A neutral Sb vacancy (next to 1 Ga and 3 In) in InGa3P2Sb2 (space group R3m) (32-atom cell) was studied in M06-2X (remark: doubtful), where its net spin moment of the cell equals 0.500 μB and its largest spin moment on one atom equals 0.169 μB. A neutral vacant Ag site in RbAg3Te2 (space group No. 164) (36 atoms/cell) was studied in r²SCAN, where its net spin moment of the cell equals 1 μB and its largest spin moment on one atom equals 0.272 μB. K substituting for Sr in cubic perovskite SrFeO3 (space group Pm-3m) (1 in 8) was studied in r2SCAN+rVV10 (remark: doubtful), where its net spin moment of the cell equals 30.58 μB. Zn13Fe2S6Se9 (space group No. 1) (well-separated dopants) was studied in r²SCAN, where its net spin moment of the cell equals 8 μB and its largest spin moment on one atom equals 3.400 μB. A neutral O interstitial in Ba5Au2O8 (space group I4/mmm) (30-atom cell) was studied in r2SCAN+rVV10 (remark: doubtful: the moment doesn't fit the electron count, so bands are partly filled on this k-mesh), where its net spin moment of the cell equals 1.558 μB and its largest spin moment on one atom equals 0.667 μB. A neutral vacant Cs site in Cs2BaI4 (space group No. 12) (28 atoms/cell) was studied in HSE06 (remark: doubtful), where its net spin moment of the cell equals 1 μB. Within SOGGA11, Sb substituting for Te (next to 4 Hg) in Hg3ZnSeTe3 (space group R3m) (1 in 12) (remark: doubtful) is found to have a net spin moment of the cell of 0.444 μB and a largest spin moment on one atom of 0.052 μB. Within r²SCAN, a neutral La-on-Ru antisite defect in double perovskite LiLa2RuO6 (40 atoms/cell) (remark: not the ground state) is found to have a net spin moment of the cell of 7 μB. A Zr substitutional on Ac in AcScO3 (space group No. 74) (substitution level 1/8) was studied in r2SCAN+D3(BJ)-ATM, where its net spin moment of the cell equals 1 μB. A neutral vacant O site in IrCoPbO6 (space group No. 149) (27 atoms/cell) was studied in HISS (remark: doubtful: the cells may be in different spin or electronic states, so their differences needn't come from the stated change), where its net spin moment of the cell equals 6.005 μB. A neutral Br interstitial in KAs4O6Br (space group P6/mmm) (36-atom cell) was studied in PBEsol, where its net spin moment of the cell equals 1 μB and its largest spin moment on one atom equals 0.373 μB. A Ba substitutional on K (site 2 of 2) in ordered KLi2As0.5Sb0.5 (space group No. 25) (substitution level 1/8) was studied in r2SCAN+rVV10, where its net spin moment of the cell equals 0.927 μB and its largest spin moment on one atom equals 0.168 μB.